Calculated properties

When H2O adsorbed on the MeCp-precovered Rh(211) surface (1.7 MeCp/nm²) (A = 1.78 nm²) is calculated with r2SCAN+rVV10//rev-vdW-DF2 (remark: the same calculation in rev-vdW-DF2 missed its lab check on clean surfaces; the layer rearranges into a lower form than its reference; the slab's lower magnetic state isn't used), the adsorption energy (negative values indicate binding) is -0.67 eV. When a Ni dopant on a Zn site in zinc-blende ZnS in F-43m (net spin moment: 2 μB for charge 0, 1 μB for charge -1) is calculated with DD-r2SCAN (remark: such barriers missed their lab check, and real ones can be far lower), the classical activation energy for electron capture at charge 0, from the CC diagram is 0.85 eV and the Marcus barrier for electron capture in charge state 0 is 0.76 eV. We ran r2SCAN ΔSCF on HSE06 geometries on an O atom (bonded to 2 Al at 1.83 to 1.89 Å and 1 Ga at 1.91 Å; 2.5 Å from the defect's centre; 1.0 Å into the amorphous Al2O3 from the interface at the Ga face (0001) of Al0.25Ga0.75N) at an O vacancy (charge 0; 3.0 Å into the amorphous Al2O3 from the interface at the Ga face (0001) of Al0.25Ga0.75N) in a stack of Al2O3 on Al0.25Ga0.75N(0001) (remark: atoms' shifts narrowly missed their lab check; one small model of the interface; the glass has partly ordered) and found that its core-level shift (CLS) of O 1s from its mean binding energy inside the pristine (defect-free) amorphous Al2O3 is -0.90 eV. When the band of the rock of CH3 bonded to C (mixed with the twist of CH2 bonded to Al and C; the higher in wavenumber of 2 such; one mode per cell) at the reacting site after the step O-H* + AlEt3 → O-AlEt2* + C2H6 on hydroxylated (-111) surface of monoclinic HfO2 with 2.3 terminal OH/nm² and 2.3 bridging OH/nm² (simulation cell of 1.3 nm²) is calculated with PBEsol (remark: such values missed their lab check in r2SCAN+rVV10; the product may have lower forms), the ω_harm is 1144 1/cm. We ran PBE0-D3(BJ)//ωB97X-D3(BJ) on the reaction PtCl2(CO)2(g) + SiHCl3(g) → Pt(SiCl3)Cl(CO)2(g) + HCl(g) (remark: not checked against measurements; a lower saddle may exist) and found that its relative enthalpy ΔH of the singlet TS in step 2 of 2 at 298 K (separated reactants as zero) is 88.3 kJ/mol. We ran HSE06 (relaxed in HSE06) on Cl on O's site in amorphous In-Ga oxide (In:Ga = 1:5) (remark: a learned potential made the glass; not checked against measurements; some of its traps are shallow in r2SCAN, and may ionise in a larger cell) and found that its std. dev. of the charge-state transition level ε(+1/-1) over sites is 0.34 eV. We ran PBEsol with spin-orbit coupling on a CuInP2S6-type monolayer of CuYP2Se6 (relaxed from a polar start, dipole pointing up) (remark: not checked against measurements; another form is lower than the polar one) and found that its theoretical energy band gap is 1.2 eV. We ran r2SCAN+rVV10 on the reaction O-InMe2* + glycol → O-InMe(OCH2CH2OH)* + CH4 (co-reactant's ligand exchange; following O-H* + InMe3 → O-InMe2* + CH4; the grafted In is bonded to one O and one OH of the surface) on α-cristobalite SiO2(101) surface with 4.9 single silanol groups/nm² (simulation cell of area 1.63 nm²) and found that its equilibrium length of the product's newly created In-O bond is 2.07 Å and its equilibrium length of the product's newly created H-O bond is 1.02 Å. We ran PBEsol on r2SCAN geometries on Rh_i in amorphous In2O3 (net charge +3, mean of the cells) (remark: not checked against measurements; a learned potential made the glass; charge or spin leaves the guest in some cells; a lower path may be missing) and found that its Em for migration 10 Å away from the lowest-energy site is 3.72 eV. We ran r2SCAN (VASP) on interstitial H at the quadruple Shockley stacking fault (4,4) on (0001) in SiC in P63mc (4H polytype, Zhdanov numbers counted towards the Si face, charge +1) (remark: a relaxation didn't converge) and found that its net Bader charge of H on the most stable site near the fault center is 0.0 e and its minimum H–C separation, lowest-energy site near the fault center is 1.114 Å. We ran harmonic transition-state theory on rev-vdW-DF2 on the step MoO(OH)Br2* + H* → MoOBr2* + H2O* on Mo5Si3(110) with Si termination (remark: this method missed its lab check on barriers; only an estimate, as no saddle converged) and found that its log10 of the forward rate coefficient in s⁻¹ per surface site at 200 °C, for unit coverages of the reactants is -4.9, its log10 of the forward rate coefficient in s⁻¹ per surface site at 300 °C, for unit coverages of the reactants is -1.6, its log10 of the forward rate coefficient in s⁻¹ per surface site at 400 °C, for unit coverages of the reactants is 0.7 and its log10 of the site-normalized backward rate constant in s⁻¹ at unit coverages, 300 °C is 6.0. When an O atom (bonded to 3 Ga; 2.91 Å from the defect) at an O vacancy holding two H (charge +2; as one H on metal and a hydroxyl; the missing O was bonded to 3 Ga; nearest metals Ga at 1.7 Å, Ga at 2.1 Å, Ga at 2.9 Å, Ga at 3.3 Å and Ga at 3.4 Å) in Ga2O3 in the amorphous phase is calculated with r²SCAN (remark: not checked against measurements; a learned potential made the glass; without the cell's charged background, about 0.2 eV higher per unit of positive charge; with the core hole its sign may differ), the O 1s binding energy shift in the initial-state approximation, relative to the O mean in the pristine film is 0.37 eV and the initial-state contribution to the O 1s binding energy shift, referenced to the same atom with no defect present is 0.18 eV. We ran r²SCAN on substitutional Co on the Si site at a perfect 60° dislocation in silicon (Si) in Fd-3m (Burgers vector 1/2⟨110⟩, line along ⟨110⟩, glide plane (111), core structure: glide set, with a 5/7 ring and its core atoms paired along the line, one defect per 15.4 Å of line) and found that its distance between Co and its closest neighboring atom at the core, charge 0 is 2.20 Å, its Löwdin charge on Co at the dislocation core in charge state 0 is 0.53 e, its Hirshfeld μ(Co), core site, charge state 0 is 1.05 μB, its distance from the dislocation core center to the most stable site, q = 0 is 2.5 Å and its excess Voronoi volume of its most stable site in the clean dislocation core, for charge state 0 is -0.3 %. We ran r²SCAN on the complex formed by a Ca dopant on a Ga site and a Zn dopant on a Ga site in wurtzite gallium(III) nitride (minimum-energy configuration at every charge state) (remark: not checked against measurements) and found that its relaxation volume (charge state -1, electron reservoir at the VBM) is 11.9 Å^3, its relaxation volume for q = -1, EF at the CBM is 6.2 Å^3, its dE_f/dε_∥ ((001) biaxial strain, tension positive, charge state -1, EF = E_VBM) is -247 meV/%, its minimum ∂E_form/∂ε over orientations, uniaxial tension along [100] with lateral relaxation, charge state -1, Fermi level at Ev is -84 meV/% and its formation energy change per unit tensile strain under [100] uniaxial stress, highest value over orientations, q = -1, EF at the valence band maximum is -83 meV/%. We ran PBEsol ΔSCF on r2SCAN+rVV10 geometries on a surface Zn atom (bonded to 3 O, and to O of the adsorbate; 1.2 Å below the adsorbate-free surface's top heavy atom) beside the adsorbed product of the step O-H* + AlMe2(OiPr) → O-AlMe(OiPr)* + CH4 on hydroxylated wurtzite ZnO(0001) (5.6 bridging OH/nm²) (θ = 0.92 nm⁻²) (remark: its lab check passed, but had no case like this; the slab has an unscreened polarization field; the slab's own field lowers the top's lines by roughly 0.2 eV against the substrate's; the product may have lower forms) and found that its XPS chemical shift of Zn 2p3/2 from the substrate component is 0.37 eV. When the recoil ejection of F from the surface of initially clean Mo(100) surface with F at a coverage of 1.3 × 10¹⁴ cm⁻² (0.79 nm² slab at 0 K, outermost F launched along the outward normal, 2 bonds to substrate Mo) is calculated with r2SCAN molecular dynamics (remark: not checked against measurements; the fragment may still share charge with the slab where its flight was stopped), the estimated outward kinetic energy of the ejected F atom after a recoil of 5.767 eV is 0.15 eV.